Compound & Symmetry & Case & Method & Remark & Result \\
\hline
bare (001) surface of monoclinic HfO$_{2}$ & - & N atom (bonded to N, and to Hf of the surface) of intact adsorbed N2, coverage = 0.95/nm2 & r2SCAN on r2SCAN+rVV10 geometries & the surface is metastable, as it has a lower form; less sure, as electrons probably drifted into a level that the hole pulls down & Bader charge on N in the core-hole state, including the charge of the hole -0.69 e; adsorbate's uptake of Bader electrons in response to core ionisation (overstates the charge transfer) 0.54 \\
GaN & - & Be-B pair (Be$_\text{i}$–B$_\text{Ga}$), charge 0, atom: N with 1 B at 1.44 Å, 1 Be at 1.64 Å and 2 Ga at 1.97 Å, 1.4 Å from the defect & DFT-r2SCAN & - & ground-state Bader charge of N -2.08 e; Bader charge difference Δq of N (defective minus pristine crystal) -0.47 e \\
bare AlN(10-10) & - & surface N atom (bonded to 3 Al, and to C of the adsorbate; 0.1 Å above the adsorbate-free surface's top heavy atom) beside intact adsorbed W(CO)6, coverage 1.08 per nm² & r2SCAN on r2SCAN+rVV10 geometries & at best metastable, as a reacted form is lower; a bond of the surface opens & Bader charge on N in the ground state -1.94 e; Bader charge on N in the core-hole state, including the charge of the hole -1.56 e \\
h-BN & P6$_{3}$/mmc, #194 & Si-O pair (SiB–ON), -2 charge state, lattice parameters fixed at experimental values & DFT-r2SCAN & - & Q_N (Bader, single atom at r = 1.8 Å from the defect centre) -2.21 e; Bader charge of one B atom 1.9 Å from the defect center (lower value of the 2 types at that distance) 1.04 e; B QTAIM charge (single atom, 1.9 Å from the defect centre, higher-valued of 2 site types there) 2.27 e; Q_N (Bader, single atom at r = 2.2 Å from the defect centre) -2.24 e; Q_N (Bader, single atom at r = 2.5 Å from the defect centre) -2.22 e; Q_B (Bader, single atom at r = 2.5 Å from the defect centre) 2.21 e \\
bare β-Si3N4(0001) & - & N atom (bonded to H, C and Si, and to Si of the surface; donating an H bond to N; N-C 1.56 Å, N-Si 1.93 Å, N-surface Si 1.86 Å) of intact adsorbed SiH2(NHtBu)2, coverage 0.67 per nm² & r2SCAN on r2SCAN+rVV10 geometries & the surface is metastable, as it has a lower form; partly dissociated, with a bond stretched by over 18%; at best metastable, as a reacted form is lower & Bader charge on N in the ground state -1.65 e; Bader charge on N in the core-hole state, including the charge of the hole -1.44 e; adsorbate's uptake of Bader electrons in response to core ionisation (overstates the charge transfer) 0.22 \\
Mo(110) with half a monolayer of O adsorbed at three-fold hollows in a (2×1) pattern & - & N atom (in C3H8N; bonded to 2 C, and to 2 Mo of the surface) of reacted Hf(NEtMe)4 (split into C9H24HfN3 (on Mo and O) and C3H8N (on Mo)), coverage = 0.55/nm2 & r2SCAN on r2SCAN+rVV10 geometries & other products may be lower & Bader charge on N in the ground state -1.18 e; Bader charge on N in the core-hole state, including the charge of the hole -1.18 e; adsorbate's uptake of Bader electrons in response to core ionisation (overstates the charge transfer) 0.61 \\